Simulation summary

Q: What does r²SCAN+rVV10 give for K2Sc2Bi2S in I4/mmm?
A: The perceptual lightness L* is 68, the CIE a* is -4, the CIE 1976 b* coordinate is -4 and the CIE 1976 a,b chroma is 5.

Q: What does r²SCAN give for Cu<sub>3</sub>Na<sub>3</sub>P<sub>2</sub> in R-3m?
A: The Cu 3d electron count per atom (filled states) is 9.8, the Cu 3d-band center vs. VBM (occupied states) is -2.85 eV, the P 3p electron count per atom (filled states) is 4.5 and the P 3p-band center vs. VBM (occupied states) is -2.69 eV.

Q: What does r²SCAN give for CrTi<sub>3</sub>P<sub>6</sub>O<sub>24</sub> in R3?
A: The atomic volume is 13 A^3/atom.

Task: estimate the r²SCAN result for AlInY<sub>2</sub>C in P4/mmm.
Answer: Y 4d electron count per atom (filled states) 2.0, yttrium 4d band centre (filled states only, Fermi level at zero) -2.50 eV, In 5s electron count per atom (filled states) 1.1, indium 5s band centre (filled states only, Fermi level at zero) -5.81 eV, In 5p electron count per atom (filled states) 2.4 and indium 5p band centre (filled states only, Fermi level at zero) -1.79 eV

Task: estimate the r²SCAN+U result for chromium phosphate in Pnma (remark: Some of its fitted couplings may be false, so none of these values can be relied on).
Answer: Curie–Weiss temperature 6.3 K

Q: What does r²SCAN give for WCoPt6 in C2/m?
A: The μ<sub>0M</sub> is 0.23 T and the spin polarization at the Fermi level is 2 %.

Task: estimate the r²SCAN result for Cu<sub>2</sub>Sc<sub>2</sub>Si<sub>3</sub> in Cmcm.
Answer: Drude plasma energy ħΩ_p 2.90 eV, Fermi velocity v<sub>F</sub> (rms) 4.45 ×10⁵ m/s, product of resistivity and mean free path 28.0 ×10⁻¹⁶ Ω m², lowest plasma frequency ω<sub>p</sub> 1.97 eV, maximum plasma energy ħω_p 3.35 eV and resistivity scaling figure of merit ρλ for the best axis 20.7 ×10⁻¹⁶ Ω m²

Task: estimate the r²SCAN result for AmBi<sub>2</sub>O<sub>4</sub>Br in P4/mmm.
Answer: absolute value of the nuclear quadrupole coupling constant of oxygen 4.19 MHz, highest O NQR frequency 1.13 MHz, zz component of the Br electric-field-gradient tensor in its principal axis system 2.20 ×10²¹ V/m², quadrupole asymmetry parameter for bromine 0.00, absolute value of the nuclear quadrupole coupling constant of bromine 16.5 MHz and highest Br NQR frequency 8.23 MHz

Task: estimate the r²SCAN result for GaAu<sub>7</sub>Ba<sub>2</sub> in P-4m2.
Answer: atomic volume 24 A^3/atom

Task: estimate the r²SCAN result for Sn<sub>2</sub>TaTi<sub>5</sub> in I4/mmm.
Answer: calculated band gap including spin-orbit coupling 0.00 eV

Task: estimate the r²SCAN+rVV10 result for Bi<sub>2</sub>Ba<sub>6</sub>AsN in P2<sub>1</sub>/c.
Answer: B 32.3 GPa

Task: estimate the r²SCAN shifted to the HSE06 gap result for TlPaF6 in R-3m.
Answer: ordinary refractive index at 589 nm 1.62 and RI at 589 nm (along c) 1.64

Q: What does r²SCAN+rVV10 give for TaNaK<sub>2</sub>Te<sub>4</sub> in I-42m?
A: The mean net atomic charge of K from Bader analysis is 0.80 e, the mean net atomic charge of Na from Bader analysis is 0.85 e, the mean net atomic charge of Ta from Bader analysis is 1.47 e and the mean net atomic charge of Te from Bader analysis is -0.98 e.

Task: estimate the r²SCAN result for Pt<sub>5</sub>Rh<sub>6</sub>Ru in Immm.
Answer: ⟨ε<sub>2</sub>^inter⟩ (800–2500 nm) 81

Task: estimate the r²SCAN result for La2PtSn4 in Amm2.
Answer: Fermi-level DOS including spin-orbit effects 0.39 per eV per atom

Q: What does r²SCAN give for InPd<sub>2</sub>La in P6<sub>3</sub>/mmc?
A: The absorptive part of the interband relative permittivity at 3 eV is 9.7 and the absorptive part of the interband relative permittivity at 5 eV is 7.5.

Q: What does r²SCAN give for NbSb<sub>3</sub>O<sub>8</sub> in Pc?
A: The stiffness coefficient c<sub>44</sub> is 57.5 GPa, the stiffness coefficient c<sub>55</sub> is 41.0 GPa, the stiffness coefficient c<sub>66</sub> is 104 GPa, the stiffness coefficient c<sub>15</sub> is -0.8 GPa, the stiffness coefficient c<sub>25</sub> is 9.8 GPa and the stiffness coefficient c<sub>35</sub> is -0.8 GPa.

Q: What does r²SCAN give for La3Pd8Ga3 in C2/m?
A: The absorptive part of the interband relative permittivity at 3 eV is 14 and the absorptive part of the interband relative permittivity at 5 eV is 6.8.

Task: estimate the r²SCAN+rVV10 result for NbSe<sub>2</sub>ICl in P-1.
Answer: hole density-of-states effective mass 5.4 m₀, effective density of states in the valence band at 300 K 3.2e+20 cm⁻³ and energy separation ΔE to the next valence band 0.51 eV

Q: What does r²SCAN give for AgMgCa<sub>4</sub> in P4/mmm?
A: The 3d-projected local density of states at the Fermi level per eV per calcium atom is 0.84 and the 4d-projected local density of states at the Fermi level per eV per silver atom is 0.028.

Task: estimate the r²SCAN result for Ra3Si6O9N4 in P3.
Answer: electron effective mass 0.38 m₀

Task: estimate the r²SCAN result for SnZn<sub>2</sub>Cu<sub>6</sub> in C2/m.
Answer: atomic volume 13 A^3/atom

Task: estimate the r²SCAN result for InCo<sub>2</sub>Hf<sub>2</sub> in P4/mbm.
Answer: compression modulus 132 GPa

Task: estimate the r²SCAN+rVV10 result for LaGeSe<sub>3</sub> in P2<sub>1</sub>/c.
Answer: electron effective mass 0.80 m₀

Task: estimate the r²SCAN+rVV10 result for GeS<sub>2</sub>F<sub>12</sub> in Pnnm.
Answer: energy separation ΔE to the next valence band 0.00 eV

Task: estimate the r²SCAN result for CuPd in R-3m.
Answer: absorptive part of the interband relative permittivity at 3 eV 9.7 and absorptive part of the interband relative permittivity at 5 eV 5.2

Q: What does r²SCAN give for Zn<sub>2</sub>NbMg in P4/mmm?
A: The Mg–Zn nearest-neighbor distance is 2.79 Å and the Nb–Zn nearest-neighbor distance is 2.80 Å.

Task: estimate the r²SCAN result for Bi3Al5O12 in Ia-3d.
Answer: stiffness coefficient c<sub>11</sub> 301 GPa, stiffness coefficient c<sub>12</sub> 110 GPa and stiffness coefficient c<sub>44</sub> 82.5 GPa

Task: estimate the r²SCAN result for BiMgMnO6 in P-1.
Answer: ΔE<sub>f</sub> -1.5 eV atom⁻¹

Task: estimate the r²SCAN+U result for VRb<sub>4</sub>F<sub>6</sub> in R-3c.
Answer: ΔE<sub>f</sub> -3.0 eV atom⁻¹

Task: estimate the r²SCAN result for AgCuF3 in I4/mmm.
Answer: magnetization M 0.0 Bohr magnetons per atom

Q: What does r²SCAN+rVV10 give for C4S3Cl4 in P-1?
A: The effective mass m<sub>n</sub>* for electrons 16° away from [1−10] is 1.4 m₀, the effective mass m<sub>n</sub>* for electrons 15° away from [110] is 9.1 m₀ and the m<sub>e</sub>* at 22° from c is 22 m₀.